According to r²SCAN+rVV10 on rescaled r²SCAN geometries, the bound F–vacancy pair, with the vacancy on the N site, in MoN (space group Pnma) (F adjacent to 6 Mo and 2 N, including the cost of creating the vacancy, HF as F source with H$_2$ as by-product, elemental reservoir for the removed N) (remark: not checked against measurements; the defect's cell may have distorted, which slightly raises its energy) has an E$_{sol}$ (no ZPE) of 2.86 eV and an energy of dissolution (r2SCAN ZPVE included) of 2.80 eV.
At the r²SCAN on HSE06 geometries level, an O vacancy defect next to an O vacancy defect in argutite (GeO$_2$) (charge +1, spin 1/2, about C2h symmetry, nucleus: O with 3 Ge at 1.87 to 1.88 Å, 4.36 Å from the atom with the most spin, mean of 4 alike) shows an oxygen-17 quadrupole coupling constant (QCC) of 7.74 MHz and a spin-up minus spin-down electron count in the atom's Voronoi cell of 0.004 electrons.
According to DD-PBE0 on r²SCAN geometries, an Mn atom inserted into amorphous Si$_3$N$_4$ (defect charge +1, ensemble average over cells) (remark: not checked against measurements; a learned potential made the glass; the guest binds to a flaw of the glass in some cells; a lower path may be missing) has a migration energy barrier to a distance of 10 Å, referenced to the lowest site of 3.58 eV.
At the HSE06 hybrid DFT level, Mn on Ga's site next to Sc on Ga's site in wurtzite GaN (space group P63mc) (charge -1, spin 5/2, about Cs symmetry, nucleus: Mn with 4 N at 2.06 to 2.08 Å, part of the defect and with the most spin) (remark: not checked against measurements) shows a nuclear quadrupole coupling constant of ⁵⁵Mn of -2.21 MHz and a quadrupolar asymmetry parameter η$_Q$ of 0.79.